Simulation summary

monoclinic Ga₂Pt₃Sb₂ (C2/m)
functional: DFT (PBE)
mean distance from the Pt site to its first shell of neighbours: 2.847 Å